First-principles data

PET-MAD-S 1.6 (machine-learned potential) gives a (110)-oriented surface of Mo<sub>2</sub>C [Pnnm] (10.4 Å film) a surface energy of 2.9 J/m².

EAM (force field) predicts that a (010)-oriented surface of Ni<sub>6</sub>PdCo<sub>5</sub> [Cmmm] (15.7 Å film) has a surface energy of 2.0 J/m².

rev-vdW-DF2 predicts that a nanosheet of ZrSHCl [R3m] (1 layer) has a mean electron mass of 1.95 electron masses.

MGGAC predicts that neutral V<sub>Zr</sub> (6-fold site) in CrZr<sub>10</sub>Sb<sub>4</sub>As [C2] (32-atom cell) (remark: doubtful: the average over energy may be far from the value at the Fermi level itself, and can even change the other way) has a density of states within about 0.4 eV of the Fermi level of 0.744 states/eV per atom.

PET-OMat-S (machine-learned potential) gives V3MoMn4 [Pmmm] a volume of 12 Å³ per atom.

r2SCAN+rVV10 gives In<sub>Pd</sub> in Cu<sub>3</sub>Ni<sub>4</sub>Pd [P2/c] (1 in 4) (remark: doubtful: the average over energy may be far from the value at the Fermi level itself, and can even change the other way) a spin polarisation near the Fermi level of -59.16 %.

r2SCAN+D3(BJ)-ATM gives the (10-11) surface of Ag2Cu2In [R-3m] (10.0 Å film) a work function of 4.0 eV.

DFT-LDA predicts that Fe substituting for Si (9-fold site) in Pt2Si [P31m] (1 in 9) has a density of states within about 0.4 eV of the Fermi level of 0.342 states/eV per atom, a spin polarisation near the Fermi level of -6.05 %, a net spin moment of the cell of 4.253 μB and a largest spin moment on one atom of 3.039 μB.

PBEsol+DMFT predicts that Mn4Fe3CoAl4 [I4mm] has a largest lasting moment of a d shell in the paramagnet of 1.256 μB, a largest instantaneous moment of a d shell of 2.050 μB and a mass enhancement of the quasiparticles of 2.334.

GGA-PBEsol predicts that Zr<sub>2</sub>Hf<sub>3</sub>N<sub>5</sub> [Cm] has a density of states within about 0.4 eV of the Fermi level of 0.340 states/eV per atom.

GGA-PBEsol gives neutral Cr<sub>V</sub> in Cr<sub>3</sub>V<sub>2</sub> [I4/mmm] (25-atom cell, V-rich) a defect formation energy of 0.3 eV.

HSE06 hybrid DFT gives a (010)-oriented surface of monoclinic RuP<sub>4</sub> (9.3 Å film) a mean distance to the nearest neighbour of 2.223 Å, a distance between the film's outermost nuclei of 8.861 Å and a shortest distance between two atoms of 2.155 Å.

GGA-PBEsol gives GaAlP<sub>2</sub>Te<sub>4</sub>Se<sub>4</sub> [P1] a hole mass (harmonic mean over directions) of 0.308 m_e, a shear modulus (Hill average) of 12.40 GPa, a Young's modulus (Hill average) of 31.12 GPa, a highest zone-centre vibration of the computed cell of 402.1 cm⁻¹, an energy of mixing from AlPTe2Se2 and GaPTe2Se2 in the P1 structure of 0.018 meV/atom and a Poisson's ratio (Hill average) of 0.255.

HSE06 hybrid DFT predicts that the (010) surface of CsPdCl3 [Ibam] (13.6 Å film) has a calculated smallest direct gap of 3.246 eV.

GGA-PBEsol gives D019 Ir<sub>3</sub>W [P6<sub>3</sub>/mmc] a bulk modulus of 387 GPa.

HSE06 hybrid DFT gives Cd<sub>Ge</sub> in stannite ZnCu<sub>2</sub>GeS<sub>4</sub> (1 in 4) (remark: doubtful) a net spin moment of the cell of 2 μB.

PET-MAD-S 1.6 (machine-learned potential) gives GaAuCa [C2/m] a lowest optical phonon at the zone centre (negative if imaginary) of 61.45 cm⁻¹.

BEEF-vdW gives neutral V<sub>Au</sub> (site 1 of 3) in Au<sub>6</sub>La [C2/c] (28-atom cell, Au-rich) (remark: doubtful: it includes the strain energy of another functional's geometry) a defect formation energy of 0.3 eV.

r2SCAN meta-GGA predicts that Cs3Li3Fe3AsS5 [P1] (middle pair) (remark: doubtful) has a net spin moment of the cell of 22 μB and an interaction energy of the pair (negative for attraction) of -0.002 eV.

r2SCAN meta-GGA predicts that Hg2Al3GaSe4Te4 [C2] has an energy of formation of -0.6 eV per atom.

r2SCAN+rVV10 gives Se substituting for Sn (6-fold site) in Sn3O4 [P21/c] (1 in 12) a substitution energy of 5.3 eV.

r2SCAN meta-GGA gives CsInBr3 [P-1] a mean electron mass of 1.08 electron masses.

GGA-PBEsol gives Ga<sub>5</sub>In<sub>3</sub>N<sub>8</sub> [Pm] a calculated widest gap near the Fermi level of 0.670 eV and a calculated gap between filled and empty levels of 0.670 eV.

GGA-PBEsol gives the (10-11) surface of Mo6Cr7 [R-3m] (4.1 Å film) (remark: doubtful) a surface energy of 3.5 J/m².